NaAuO2 [Cmcm], neutral O_i, periodic cell with 48 atoms | r2SCAN | max. displacement of host atoms: 1.229 Å
GeTe2 [I-42d] | HSE06 (remark: doubtful: it includes the strain energy of another functional's geometry) | E_form: 0.0 eV per atom
SrAsH [P21/m], Se_As, 1-in-16 replacement | PET-OMat-S (machine-learned potential) | energy of substitution: -0.8 eV
Mo3RuFe8 [P3m1], neutral Mo-on-Fe antisite (site 2 of 4), 36-atom cell, from the pure elements | MACE-MPA-0 (machine-learned potential) | defect formation energy: 0.5 eV